DFT results

Formula; System; Theory; Remark; Result
Cu2O(111) at zero adsorbate coverage; reaction Cu* + WF6(g) → [1 W in Cu's place, with 5 F adsorbed]* + CuF(g) at a top Cu atom (originally bonded to 1 O), cell area 1.24 nm²; r2SCAN+rVV10; "not checked against measurements; another spin state is close in energy; its electronic state is in doubt; the new atom lies far from the old one's site"; ΔE_conv 1.45 eV
C diffusion along the bcc Nb Σ5[001](310) STGB; -; GGA-PBEsol; the same calculation in r2SCAN missed its lab check; "sum of migration energy along [001] and any defect formation energy 1.60 eV; sum of migration energy along [1-30] and any defect formation energy 1.60 eV; activation energy difference relative to bulk diffusion, along the easiest direction 0.16 eV; activation enthalpy of s·δ·Dgb relative to volume diffusion, lowest-energy direction -1.17 eV"